Calculated properties

## substitutional C on the Ge/Si site at the PtSi(110)/Si$_{0.5}$Ge$_{0.5}$(111) interface, areal density 1.25 × 10¹⁴ cm⁻²
HSE06 hybrid DFT results
remark: another sort of site lies lower; an idealized interface; the same calculation in r2SCAN failed its lab check
segregation energy from bulk Si$_{0.5}$Ge$_{0.5}$: -1.38 eV
segregation energy from bulk PtSi: -4.15 eV
site-energy difference ΔE (PtSi interior − Si$_{0.5}$Ge$_{0.5}$ interior): 2.77 eV

## Cu (111) coating on CaF$_2$ (110) (fluorite type)
r2SCAN+rVV10 results
remark: this method failed a lab check: a work of adhesion's change between two substrates
work of separation: 0.51 J/m²
adhesion energy W$_{ad}$ (capped at twice the metal's surface energy): 0.51 J/m²
wetting angle: 136 °
experiment: Cu on CaF2: work of adhesion = 0.3 J/m² (1593 K, liquid metal, in helium, contact angle)

## Ag(001) on LiYF4(112) (scheelite structure)
r2SCAN+rVV10 results
interfacial spacing d: 2.28 angstrom

## 4H-SiC/amorphous Sc$_{0.9}$Ta$_{0.1}$O$_{1.16}$N$_{0.29}$ interface
dielectric-dependent PBE0 results
remark: a learned potential made the glass
calculated energy gap of the insulator: 4.460 eV